First-principles data

clean (0001) facet of Ru, reaction Hf(NO3)4 → HfN4O12* (with its ring open) at a full inhibitor layer of butanethiol (bound by BuSH → C4H9S* + ½ H2; 5.7 per nm²), 1.57 nm² cell, gas at 10 Pa by transition-state theory on r2SCAN+rVV10 (remark: not checked against measurements; a product has no bond to the surface, and might desorb; an unconfirmed saddle; the inhibitors move aside, over an unknown barrier; with estimated vibrations) -> common logarithm of the rate coefficient for the reverse process (per second) at 250 °C -11.8
amorphous HfO2 surface bearing 6.7 OH groups per nm², reaction [C6H5S]* + HfCl4 → Cl* + [C6H5S]HfCl3 at a full inhibitor layer of benzenethiol (bound by PhSH + OH* → C6H5S* + H2O; 4.2 per nm²), less one molecule per cell,, 1.19 nm² cell, gas at 10 Pa by transition-state theory on rev-vdW-DF2//r2SCAN+rVV10 (remark: not checked against measurements; from a constrained structure, not a true saddle; in the adsorbed product the ligand only bridges to the surface; one patch of a glass that a learned potential made; the products lie above the transition state; with estimated vibrations) -> common logarithm of the rate coefficient for the reverse process (per second) at 250 °C 10.9
methylated amorphous SiO2 (a model of SiOCH), with 2.8 Si-CH3 and 1.4 OH per nm², reaction O-H* + SiH2(NEt2)2 → O-SiH2(NEt2)* + HNEt2 (SiH2(NEt2)2 = bis(diethylamino)silane) at a full inhibitor layer of (dimethylamino)trimethylsilane (bound by SiMe3(NMe2) + H* → SiC3H9* + C2H7N; 0.7 per nm²), 1.45 nm² cell, gas at 10 Pa by transition-state theory on rev-vdW-DF2//r2SCAN+rVV10 (remark: not checked against measurements; a higher saddle may lie on the way; an unconfirmed saddle; one patch of a glass that a learned potential made; the by-product is still bonded; the slab may have a lower form; with estimated vibrations) -> common logarithm of the rate coefficient for the reverse process (per second) at 250 °C 4.8
clean (110) facet of W, reaction HfCp2Me2 → Hf(C5H5)2Me* + Me* (HfCp2Me2 = bis(cyclopentadienyl)dimethylhafnium) at a full inhibitor layer of butanal (bound by butanal → C4H7O* + ½ H2; 4.0 per nm²), 1.48 nm² cell, gas at 10 Pa by transition-state theory on rev-vdW-DF2//r2SCAN+rVV10 (remark: not checked against measurements; a product has no bond to the surface, and might desorb; from a constrained structure, not a true saddle; other bonds change too; the inhibitors move aside, over an unknown barrier; the top may be a constrained point on the way into the layer; with estimated vibrations) -> common logarithm of the rate coefficient for the reverse process (per second) at 250 °C -1.9
wurtzite CoO(0001) with 5.7 bridging OH per nm² (a model of cobalt's native oxide), reaction OH* + aniline → NHPh* + H2O, 1.40 nm² cell, gas at 10 Pa by transition-state theory on r2SCAN+rVV10 (remark: this method missed its lab check on sticking probabilities) -> common logarithm of the rate coefficient for the reverse process (per second) at 250 °C 13.0, log10 of the reaction probability per surface collision at 250 °C -2.1
a-Si3N4 with 4.3 NH2/nm² and 4.3 NH/nm², reaction N-H* + Mo(NMe2)4 → N-Mo(NMe2)3* + HNMe2 (Mo(NMe2)4 = tetrakis(dimethylamido)molybdenum) at a full inhibitor layer of acetic acid (bound by AcOH + NH2* → C2H3O2* + NH3; 4.3 per nm²), 1.16 nm² cell, gas at 10 Pa by transition-state theory on optB88-vdW//r2SCAN+rVV10 (remark: not checked against measurements; its edge-sharing tetrahedra may be unusually reactive; its electronic state is in doubt; one patch of a glass that a learned potential made; the slab has a lower form; with estimated vibrations) -> common logarithm of the rate coefficient for the reverse process (per second) at 250 °C 9.3
clean (111) facet of Cu, reaction Hf(MeCp)2Me(OMe) → Hf(MeCp)2(OMe)* + Me* (Hf(MeCp)2Me(OMe) = methoxo(methyl)bis(methylcyclopentadienyl)hafnium) at a full inhibitor layer of 3-hexyne (bound by hexyne → C6H9* + ½ H2; 2.7 per nm²), 1.48 nm² cell, gas at 10 Pa by transition-state theory on optB88-vdW//r2SCAN+rVV10 (remark: not checked against measurements; a product has no bond to the surface, and might desorb; an unconfirmed saddle; the inhibitors move aside, over an unknown barrier; with estimated vibrations) -> common logarithm of the rate coefficient for the reverse process (per second) at 250 °C 2.0
NiSi(010) without adsorbates, in the Pnma convention that takes b as the shortest axis, reaction BuSH → SBu* + H* (by S-H scission; BuSH = butanethiol), 1.13 nm² cell, gas at 10 Pa by transition-state theory on rev-vdW-DF2//r2SCAN+rVV10 (remark: this method missed its lab check on sticking probabilities; the slab has a lower form) -> common logarithm of the rate coefficient for the reverse process (per second) at 250 °C 3.7, log10 of the reaction probability per surface collision at 250 °C 0.0
amorphous Al2O3 with 7.2 OH per nm², reaction O-[C3H9Si]* + Mo(NtBu)2(NMe2)2 → O-Mo(NtBu)2(NMe2)* + [C3H9Si]NMe2 (Mo(NtBu)2(NMe2)2 = bis(tert-butylimido)bis(dimethylamido)molybdenum) at a full inhibitor layer of (dimethylamino)trimethylsilane (bound by SiMe3(NMe2) + H* → SiC3H9* + C2H7N; 2.7 per nm²), 1.11 nm² cell, gas at 10 Pa by transition-state theory on r2SCAN+rVV10 (remark: not checked against measurements; one patch of a glass that a learned potential made; the slab has a lower form; with estimated vibrations) -> common logarithm of the rate coefficient for the reverse process (per second) at 250 °C 4.4, log10 of the reaction probability per surface collision at 250 °C -23.4
bare TiN(100), reaction WF6 → WF5* + F* at a full inhibitor layer of acetylacetone (enol) (bound by Hacac → C5H7O2* + ½ H2; 3.4 per nm²), 1.78 nm² cell, gas at 10 Pa by transition-state theory on rev-vdW-DF2//r2SCAN+rVV10 (remark: not checked against measurements; a product has no bond to the surface, and might desorb; each molecule is taken to wait as the bound ion; its electronic state is in doubt; with estimated vibrations) -> common logarithm of the rate coefficient for the reverse process (per second) at 400 °C -1.0
Cu2O(100) with 5.6 bridging OH per nm² (a model of copper's native oxide), reaction [C2H3O2]* + Hf(NMe2)4 → NMe2* + [C2H3O2]Hf(NMe2)3* (Hf(NMe2)4 = tetrakis(dimethylamido)hafnium) at a full inhibitor layer of acetic acid (bound by AcOH + OH* → C2H3O2* + H2O; 5.6 per nm²), 1.43 nm² cell, gas at 10 Pa by transition-state theory on r2SCAN+rVV10 (remark: not checked against measurements; an unconfirmed saddle; in the adsorbed product the ligand only bridges to the surface; with estimated vibrations) -> common logarithm of the rate coefficient for the reverse process (per second) at 250 °C 4.1
amorphous Ta2O5 surface bearing 4.7 OH groups per nm², reaction O-H* + Ru(PhEt)(Et-chd) → O-Ru(PhEt)(Et-chd·H)* (Ru(PhEt)(Et-chd) = (1-ethyl-1,4-cyclohexadiene)(ethylbenzene)ruthenium), 1.27 nm² cell, gas at 10 Pa by transition-state theory on HSE06-D3(BJ)//r2SCAN+rVV10 (remark: r2SCAN+rVV10 missed its lab check on sticking probabilities; a lower path may exist; a structure isn't fully relaxed; one patch of a glass that a learned potential made; the path runs on past a lower product; the slab has a lower form; with estimated vibrations) -> common logarithm of the rate coefficient for the reverse process (per second) at 250 °C 12.3
AlN(0001) with θ(NH2) = 0.75 and θ(NH3) = 0.25 per top-layer Al atom, reaction N-H* + MoO2Br2 → N-MoO2Br* + HBr, 1.00 nm² cell, gas at 10 Pa by transition-state theory on HSE06-D3(BJ)//r2SCAN+rVV10 (remark: r2SCAN+rVV10 missed its lab check on sticking probabilities; the adsorbed by-product has given its proton to another atom; the polar slab has an unscreened field) -> common logarithm of the rate coefficient for the reverse process (per second) at 250 °C 10.4
bare Pt(111), reaction MoO2Br2 → MoO2Br* + Br*, 1.07 nm² cell, gas at 10 Pa by transition-state theory on r2SCAN+rVV10 (remark: this method missed its lab check on sticking probabilities; its electronic state is in doubt) -> common logarithm of the rate coefficient for the reverse process (per second) at 250 °C 0.2
clean (110) facet of Mo, reaction Mo(CO)6 → Mo(CO)5* + CO* at a full inhibitor layer of butanethiol (bound by BuSH → C4H9S* + ½ H2; 5.9 per nm²), 1.54 nm² cell, gas at 10 Pa by transition-state theory on rev-vdW-DF2//r2SCAN+rVV10 (remark: not checked against measurements; a higher saddle may lie on the way; from a constrained structure, not a true saddle; other bonds change too; the inhibitors move aside, over an unknown barrier; the top may be a constrained point on the way into the layer; with estimated vibrations) -> common logarithm of the rate coefficient for the reverse process (per second) at 250 °C -7.2
Cl-passivated Si(100)-2×1 with each dimer atom bonded to one Cl, reaction Cl* + SiMe3(NMe2) → NMe2* + SiMe3Cl (SiMe3(NMe2) = (dimethylamino)trimethylsilane), 1.18 nm² cell, gas at 10 Pa by transition-state theory on ωB97M-V//r2SCAN+rVV10 (remark: r2SCAN+rVV10 missed its lab check on sticking probabilities; a higher saddle may lie on the way) -> common logarithm of the rate coefficient for the reverse process (per second) at 250 °C -7.4